Computed values

Within DLPNO-CCSD(T)/CBS//B3LYP-D4 plus ωB97M-V/SMD solvation, the aqueous cleavage of the Si-O bond of Si(OH)2(O⁻)-OSiH3 (a cluster model of SiO2 in an alkali) by OH⁻ (plus 3 explicit H2O, etchant conc. 1 M, proceeding associatively) (remark: this method missed its lab check; continuum solvation is poor at so high a charge) is found to have an activation free energy at 25 °C (largest rise from the reactants or any earlier minimum) of 61.3 kJ mol⁻¹ and a log10 of the pseudo-first-order Eyring rate constant per bond in s⁻¹ at 25 °C and 1 mol/L etchant of 2.1.

the reaction SiH3I(a) → SiH3(a) + I(a) on PtSi(011), Si termination, b < a < c axis convention was studied in rev-vdW-DF2 (remark: not checked against measurements), where its ΔE of reaction with adsorbates at infinite separation equals -1.37 eV.

the reaction CH3C(C)CH2* → CH2C(C)CH2* + H* on Mo/N-terminated β-Mo2N(001) was studied in r²SCAN+rVV10//rev-vdW-DF2 (remark: the same calculation in rev-vdW-DF2 missed its lab check), where its activation barrier relative to the adsorbed reactant equals 0.41 eV.

Within RPBE//rev-vdW-DF2, CH3OH* → CH2OH* + H* on Ru(10-15) (remark: not checked against measurements) is found to have a ΔE of reaction with adsorbates at infinite separation of -0.26 eV.

Within r²SCAN-D4//ωB97X-D3(BJ), the gas-phase dissociative electron attachment e⁻ + SnMe(NMe2) → Sn(NMe2)⁻ + CH3 (remark: not checked against measurements) is found to have a thermochemical threshold Eth(0 K) of 1.48 eV.

The reaction O-H* + MoO2Br2 → O-MoO2Br* + HBr at a full inhibitor layer of (dimethylamino)trimethylsilane (bound by SiMe3(NMe2) + H* → SiC3H9* + C2H7N; 2.7 per nm²) on a-Al2O3 slab with 7.2 surface OH per nm² (in-plane cell area 1.11 nm², pressure of the gas 10 Pa) was studied in transition-state theory on r²SCAN+rVV10 (remark: not checked against measurements; one patch of a glass that a learned potential made; the slab has a lower form; with estimated vibrations), where its lg(A/s⁻¹) for the forward reaction of the adsorbed reactant, T = 400 °C equals 13.2.

Within ωB97M-V//ωB97X-D3(BJ), gaseous Fe(NO)⁺ (triplet, cation of: nitrosyliron) (remark: spin-contaminated) is found to have an electronic energy difference E(quintet) − E(triplet) of 0.53 eV.

Within RPBE, a Ge dangling bond backed by two Si and one Ge near the interface of SiO2 on relaxed Si0.25Ge0.75(001) (1.4 Å into the Si0.25Ge0.75 from interface 1, total charge 0, reaction: Ge• + H2O → Ge-OH + H) (remark: one path at one site in one model; the released atom ends up bonded, not free; not checked against measurements) is found to have an Ea (forward) of 1.35 eV, a reverse activation energy of 0.80 eV and a reaction energy, ΔE of 0.55 eV.

an interstitial O2 molecule in amorphous In-Ga-Zn oxide (In:Ga:Zn = 1:2:1) (at a site beside a void where it rests at charge 0 as a triplet O2 molecule, with O bonded to no metal, and O bonded to Zn at 2.32 Å, Fermi level at the conduction band minimum, against O2 gas) was studied in HISS (remark: a learned potential made the glass; not checked against measurements, and a related check on crystals missed; without dispersion; one site in one model), where its defect formation energy, q = 0 equals 1.52 eV, its defect formation energy, q = -1 equals 0.01 eV and its defect formation energy, q = -2 equals -0.84 eV.

Within rev-vdW-DF2//r²SCAN+rVV10, the etch step NF3(g) → F (on 1 Al) + 2 F (each on 2 Al) + N (on 2 Al and 2 Ni) (NF3 breaking its N-F bond) on clean NiAl(110) (A = 0.92 nm² per surface cell) (remark: not checked against measurements) is found to have an intrinsic barrier from the adsorbed state of 0.20 eV, a saddle-point energy relative to the separated reactants of 0.09 eV, a reverse activation energy of 9.81 eV and a largest cumulative energy rise between any state and a later one on the reaction pathway of 0.20 eV.

Within r²SCAN+rVV10, EtSH adsorbed on bare β-Ga2O3(010) (0.73 intact molecules per nm²) (remark: the surface is metastable, as it has a lower form; at best metastable, as a reacted form is lower in r2SCAN+rVV10) is found to have a net QTAIM charge of the adsorbate of 0.20 e and an adsorption-induced change in vacuum level, ΔE_vac of -0.79 eV.

Within LDA, HfO2 in the tetragonal P42/nmc structure with Sm replacing 18.8% of the cations, charge-balanced by vacancies on 4.69% of the O sites (relaxed lattice parameters and positions (zero stress), one Hf26Sm6O61 SQS, no configurational averaging) (remark: the same calculation in r2SCAN+rVV10 missed its lab check; the polar phase is strongly distorted; the tetragonal cell is distorted, and is tetragonal only on average; nearer to cubic than to tetragonal) is found to have a relative energy (polar Pca2_1 phase = 0) of -73.2 meV per formula unit.

Within r²SCAN on r²SCAN+rVV10 geometries, a surface N atom (bonded to H, N and Al; accepting 2 H bonds from N, donating an H bond to N; level with the adsorbate-free surface's top heavy atom) beside reacted XeF2 (split into Xe (with no bond to the surface), F (with no bond to the surface) and F (on Al)) on AlN(0001), with NH2 on three in four of the top Al atoms and NH3 on the rest (coverage 1.00 per nm²) (remark: the slab has an unscreened polarization field; other products may be lower) is found to have a ground-state partial charge on N from Bader analysis of -1.17 e and a N Bader charge (core-hole state, incl. hole charge) of -1.05 e.

Within PBEsol ΔSCF on HSE06 geometries, a C atom (bonded to 1 H at 1.09 Å and 3 Si at 1.86 Å; 0.8 Å into the 4H-SiC from the interface at the C face (000-1) of 4H-SiC) in a stack of SiO2 on the polar faces of 4H-SiC (remark: atoms' shifts narrowly missed their lab check; one small model of the interface) is found to have a C 1s core-electron binding energy shift (ΔCEBE), with the 4H-SiC interior average set to zero of 0.14 eV, an initial-state shift of the carbon 1s binding energy from its mean value inside the 4H-SiC of -0.26 eV and a ΔBE(C 1s) from final-state screening (vs. 4H-SiC interior average) of 0.40 eV.

the reaction cyclo[CH2CH2CHCHCH]* → CpH* + H* on Ir(211) was studied in optB88-vdW//rev-vdW-DF2 (remark: not checked against measurements), where its ΔE of reaction with adsorbates at infinite separation equals -0.70 eV.

Within RPBE//r²SCAN+rVV10, the reaction O-Hf(C5H5)(NMe2)2* + H2 → O-HfH(C5H5)(NMe2)* + HNMe2 (co-reactant's ligand exchange; following O-H* + HfCp(NMe2)3 → O-Hf(C5H5)(NMe2)2* + HNMe2; the grafted Hf is bonded to one O of the surface) on α-cristobalite SiO2(101) with 4.9 single silanols per nm² (1.63 nm² cell) (remark: r2SCAN+rVV10 missed its lab check on barriers; a lower path may exist) is found to have a forward reaction barrier from the adsorbed state of 1.37 eV and a ΔETS with reactants at infinite separation as reference of 1.42 eV.

adsorbed CH3Cl on Al-terminated RuAl(100) was studied in r²SCAN+rVV10//rev-vdW-DF2 (remark: the same calculation in rev-vdW-DF2 missed its lab check on binding energies), where its G_ads (harmonic), 10 Pa, 200 °C equals 0.63 eV, its G_ads (harmonic), 10 Pa, 300 °C equals 0.83 eV and its G_ads (harmonic), 10 Pa, 400 °C equals 1.03 eV.

the gas-phase reaction Al(CH3CH(CH2)CH3)2(acac) → Al(CH3CH(CH2)CH3)(acac) + CH3CH(CH2)CH3 (acac: acetylacetonate) was studied in r²SCAN+rVV10//PBE0-D3(BJ) (remark: not checked against measurements), where its heat of reaction, ΔH, at 298 K equals 287.1 kJ mol⁻¹.

Within HSE06, O_C–Vac_Si in β-CSi (3C polytype, charge 0, spin 1, about C3v symmetry, nucleus: Si with 4 C at 1.83 to 1.91 Å, 1.83 Å from the atom with the most spin, mean of 3 alike) is found to have a spin density integrated over the atom's Voronoi cell of 0.003 electrons, a s-projected spin magnetization within the atom's PAW sphere of -0.003 electrons, a p-projected spin magnetization within the atom's PAW sphere of -0.006 electrons and an integrated d spin density inside the atomic PAW sphere of 0.007 electrons.

gaseous Zr(OiPr)⁻ (triplet, anion of: isopropoxozirconium) was studied in B2GP-PLYP-D3(BJ)//ωB97X-D3(BJ) (remark: the singlet is spin-contaminated, so the true gap is probably about twice this; spin-contaminated), where its ΔE(triplet → singlet) excluding zero-point energy equals 0.22 eV.

Within rev-vdW-DF2, I in place of one Ni atom 3.8 Å below the Si-terminated NiSi2(111) surface (I relaxes off the site) (remark: this method missed its lab check on pure metals; a host atom moved far off its site; metastable, as a structure with a displaced host atom lies lower) is found to have a substitution energy with I referenced to HI(g) − ½ H2(g) and Ni to ferromagnetic bulk Ni of 6.11 eV.

Within PBEsol, rhombohedral Pd2Y3 (space group #148) (r²SCAN geometry) (remark: a lower, magnetic state may exist) is found to have a resistivity–mean free path product for transport along a, constant-λ approximation of 29.6 ×10⁻¹⁶ Ω m², a resistivity–mean free path product for transport along c, constant-λ approximation of 22.1 ×10⁻¹⁶ Ω m² and a product of bulk resistivity and electron mean free path ρ0λ (constant λ, conductivity averaged over directions) of 26.6 ×10⁻¹⁶ Ω m².

An In atom (bonded to 6 O at 2.12 to 2.39 Å) in In-Zn-O in the amorphous phase (In:Zn at. ratio 2:1) (undefected host, quenched structure no. 2) was studied in r²SCAN with semicore states (remark: such values missed their lab check, which had only other elements; a learned potential made the glass), where its ¹¹⁵In C_Q equals 234 MHz.

the reaction NH* → H* + N* on Al-terminated Al3Ti(110) was studied in harmonic transition-state theory on rev-vdW-DF2 (remark: this method missed its lab check on barriers), where its lg(k_fwd/s⁻¹) at 200 °C equals 1.0, its lg(k_fwd/s⁻¹) at 300 °C equals 3.2, its lg(k_fwd/s⁻¹) at 400 °C equals 4.7 and its log10 of the reverse rate constant in s⁻¹ at 300 °C, per site at unit coverages equals 5.9.